Computed values

RPBE//rev-vdW-DF2 gives the reaction Ru(CH2CHCH2)2(cod)* → Ru(cyclo[CCH2CH2CHCHCH2CH2CH])(CH2CHCH2)2* + H* on Ru(0001) precovered with 10.1 H per nm² (1.59 nm² cell, cod: 1,5-cyclooctadiene) (remark: the search may have missed a lower arrangement of the layer; the reactant is unbound in this method, so this means little) an Ea from the adsorbed reactant of 1.89 eV.
RPBE//rev-vdW-DF2 gives the reaction Mo((CH3)3CN)2(N(CH3)2)2* → Mo((CH3)3CN)2(N(CH3)2)* + N(CH3)2* on Mo(321) precovered with 7.8 H per nm² (slab area 1.67 × 10⁻¹⁴ cm² per cell) (remark: the barrier may be far too high, as the path may not begin at the reactant's lowest pose; the saddle has no imaginary mode on a rigid slab; the reactant is unbound in this method, so this means little) an Ea from the adsorbed reactant of 0.75 eV.
optB88-vdW//rev-vdW-DF2 predicts that the reaction cyclo[C(CH3)(CHC(CH3)(O))OSi]* → SiC(CH3)(CHC(CH3)(O))(O)* on Rh(100) (remark: the same calculation in rev-vdW-DF2 missed its lab check; further bonds break past the saddle) has an Ea from the adsorbed reactant of 2.16 eV.
r2SCAN+rVV10//rev-vdW-DF2 predicts that the reaction Ir(C2H4)2(Cp)* → Ir(C2H4)2* + (Cp)* on Ir(111) precovered with 3.7 NH per nm² (1.61 nm² cell) (remark: the same calculation in rev-vdW-DF2 missed its lab check on clean surfaces' barriers; the layer has a lower arrangement that the search missed; the search may have missed a lower arrangement of the layer; a lower path, on which other bonds change too, may exist; the saddle is mainly another motion than the bond's breaking) has an Ea from the adsorbed reactant of 1.66 eV and a transition-state level on the energy profile, with the gas-phase reactant as zero of 0.52 eV.